Computed values

According to r²SCAN+rVV10, a free-standing Hf0.5Zr0.5O2 slab (parent phase: polar orthorhombic Pca21, orientation: (001), cation layers: 7) (polar axis along c, alternating Hf and Zr planes, clean surfaces labeled by the as-cut polarization) (remark: not checked against measurements; the film left that phase as it relaxed, and what it became depends on the search) has a layer-resolved ECoN, cation layer 2 from the positive (P+) polar surface of 6.3 and a layer-resolved ECoN, cation layer 3 from the positive (P+) polar surface of 6.6.